DFT results

We ran GGA-PBEsol on Cd2HgF6 (Immm) and found that its lattice constant a is 3.848 Å, its lattice constant b is 5.451 Å, its lattice constant c is 11.54 Å, its density is 7.397 g/cm³, its mean distance to the nearest neighbour is 2.341 Å and its shortest distance between two atoms is 2.334 Å.
We ran r²SCAN on sulfur substituting for arsenic in K2Mg2SbAs (C2/c) (1 out of 4) and found that its lattice constant a is 9.393 Å, its lattice constant b is 16.11 Å, its lattice constant c is 6.648 Å, its mean distance from the doped site to its 4 nearest neighbours is 2.623 Å and its change in volume per atom is 1.244 %.